First-principles data

WC run on Sc2AgC in R-3m finished: electronic density of states near the Fermi level (within about 0.2 eV) = 0.907 states/eV per atom, ⟨v_F⟩ = 2.763 10⁵ m/s
optB88-vdW run on BaSrAuGe in R3m, on the lattice of BaSrCuGe finished: electronic density of states near the Fermi level (within about 0.2 eV) = 0.735 states/eV per atom, ⟨v_F⟩ = 3.251 10⁵ m/s
r2SCAN+SOC run on Ag9Au in P4/mmm (remark: doubtful) finished: electronic density of states near the Fermi level (within about 0.2 eV) = 0.231 states/eV per atom
vdW-DF-cx run on La2Co3Ge in R-3m, using the La2Rh3Ge cell parameters finished: electronic density of states near the Fermi level (within about 0.2 eV) = 0.905 states/eV per atom
LDA run on half-Heusler MgPtSn finished: electronic density of states near the Fermi level (within about 0.2 eV) = 0.418 states/eV per atom, ⟨v_F⟩ = 9.808 10⁵ m/s, VRH shear modulus G = 32.11 GPa, Young's modulus E in the Hill approximation = 87.01 GPa, elastic stiffness c11 = 145.8 GPa, elastic stiffness c12 = 77.17 GPa
PBEsol run on Mg2Pd3Sb in P-3m1 finished: electronic density of states near the Fermi level (within about 0.2 eV) = 0.347 states/eV per atom
HSE06 run on V4GaSiC2 in P-6m2 finished: electronic density of states near the Fermi level (within about 0.2 eV) = 0.323 states/eV per atom, VRH shear modulus G = 128.8 GPa, Young's modulus E in the Hill approximation = 321.8 GPa, elastic stiffness c11 = 342.6 GPa, elastic stiffness c12 = 110.0 GPa, elastic stiffness c13 = 172.0 GPa
LDA+SOC run on NbNi2 in Immm, +3.6% biaxial strain in the (001) plane finished: electronic density of states near the Fermi level (within about 0.2 eV) = 0.754 states/eV per atom, ⟨v_F⟩ = 3.434 10⁵ m/s
r2SCAN+rVV10 run on D022 VAl3, +6.75% shear deformation between [100] and [001] finished: electronic density of states near the Fermi level (within about 0.2 eV) = 0.216 states/eV per atom, ⟨v_F⟩ = 2.044 10⁵ m/s
r2SCAN run on Zr2AuAs4 in P-4m2 finished: electronic density of states near the Fermi level (within about 0.2 eV) = 0.208 states/eV per atom
PBEsol run on LiZnPtSn in F-43m finished: electronic density of states near the Fermi level (within about 0.2 eV) = 0.262 states/eV per atom, ⟨v_F⟩ = 9.858 10⁵ m/s, VRH shear modulus G = 29.27 GPa, Young's modulus E in the Hill approximation = 80.60 GPa, elastic stiffness c11 = 121.4 GPa, elastic stiffness c12 = 103.0 GPa
LDA run on Co2TiSi2 in I4/mmm, on the lattice of Co2HfSi2 finished: electronic density of states near the Fermi level (within about 0.2 eV) = 0.599 states/eV per atom
r2SCAN run on Sn2Si3C4Ge in P3m1, +1% uniaxial strain along [11-20], other dimensions held finished: electronic density of states near the Fermi level (within about 0.2 eV) = 0.088 states/eV per atom, ΔE vs. the undeformed cell = 1.221 meV atom⁻¹, stress along the uniaxial loading direction (positive for tension) = 2.562 GPa
optB86b-vdW run on TaPt2S3Se3 in P3m1 finished: electronic density of states near the Fermi level (within about 0.2 eV) = 0.257 states/eV per atom
r2SCAN+rVV10 run on Cu3WAs2 in P-4m2, using the CrCu3As2 cell parameters finished: electronic density of states near the Fermi level (within about 0.2 eV) = 0.278 states/eV per atom
rVV10 run on TaWS3Te in P3m1, uniaxial strain ∥ [1-100]: +2% finished: electronic density of states near the Fermi level (within about 0.2 eV) = 0.478 states/eV per atom, ΔE vs. the undeformed cell = 4.300 meV atom⁻¹, stress along the uniaxial loading direction (positive for tension) = 3.187 GPa
HSE06 run on Ag2In2Sb in P-3m1 finished: electronic density of states near the Fermi level (within about 0.2 eV) = 0.415 states/eV per atom
HSE06 run on Hf2TiCN2 in I4/mmm, using the Hf2ZrCN2 cell parameters finished: electronic density of states near the Fermi level (within about 0.2 eV) = 0.245 states/eV per atom
HSE06 run on Sr2ZnSi3 in Cm, using the Sr2ZnAl3 cell parameters (remark: doubtful: a control may not isolate what it is meant to, or may not be quite as described) finished: electronic density of states near the Fermi level (within about 0.2 eV) = 0.335 states/eV per atom
LDA run on GeSn5C2 in P3m1 finished: electronic density of states near the Fermi level (within about 0.2 eV) = 0.354 states/eV per atom
r2SCAN-L run on TaVMoRu in P4mm, +1.5% biaxial strain in (100), no Poisson relaxation finished: electronic density of states near the Fermi level (within about 0.2 eV) = 0.439 states/eV per atom, ⟨v_F⟩ = 3.496 10⁵ m/s, ΔE vs. the undeformed cell = 11.44 meV atom⁻¹, average of the two in-plane principal stresses (tension taken as positive) = 8.117 GPa
PBEsol run on SrPdZn4 in P-6m2 finished: electronic density of states near the Fermi level (within about 0.2 eV) = 0.528 states/eV per atom, VRH shear modulus G = 28.95 GPa, Young's modulus E in the Hill approximation = 77.15 GPa, elastic stiffness c11 = 101.3 GPa, elastic stiffness c12 = 54.56 GPa, elastic stiffness c13 = 62.33 GPa
HSE06 run on Ta8Ag in I4/mmm finished: electronic density of states near the Fermi level (within about 0.2 eV) = 0.636 states/eV per atom
HLE17 run on PbCd4SeTe4 in I4/mmm, using the PbSn4SeTe4 cell parameters finished: electronic density of states near the Fermi level (within about 0.2 eV) = 0.373 states/eV per atom
SCAN run on Cu3PSe4 in P-43m, biaxial ε_∥ = -1%, (001) plane finished: electronic density of states near the Fermi level (within about 0.2 eV) = 0.297 states/eV per atom
PBEsol run on Au3Ag3Sn2 in P-6m2, using the Ni3Ag3Sn2 cell parameters finished: electronic density of states near the Fermi level (within about 0.2 eV) = 0.230 states/eV per atom
HSE06 run on Au2InZn3 in P-4m2 (remark: doubtful) finished: electronic density of states near the Fermi level (within about 0.2 eV) = 0.290 states/eV per atom
HISS run on Ga2Se2Te in Immm, using the Sc2Se2Te cell parameters finished: electronic density of states near the Fermi level (within about 0.2 eV) = 0.205 states/eV per atom
HSE06 run on Ca2RhLiN in P4/mmm finished: electronic density of states near the Fermi level (within about 0.2 eV) = 0.390 states/eV per atom, VRH shear modulus G = 38.73 GPa, Young's modulus E in the Hill approximation = 97.46 GPa, elastic stiffness c11 = 109.9 GPa, elastic stiffness c12 = 10.86 GPa, elastic stiffness c13 = 41.41 GPa
PBEsol run on Yb2ScInO in P4/mmm (remark: doubtful: the average over energy may be far from the value at the Fermi level itself, and can even change the other way) finished: electronic density of states near the Fermi level (within about 0.2 eV) = 3.486 states/eV per atom
TPSS run on CsCl-type LiPd, biaxial ε_∥ = +2%, (111) plane finished: electronic density of states near the Fermi level (within about 0.2 eV) = 0.351 states/eV per atom, ⟨v_F⟩ = 7.507 10⁵ m/s, ΔE vs. the undeformed cell = 3.933 meV atom⁻¹, average of the two in-plane principal stresses (tension taken as positive) = 3.091 GPa
PBEsol run on Ag2Cu in P4/nmm finished: electronic density of states near the Fermi level (within about 0.2 eV) = 0.280 states/eV per atom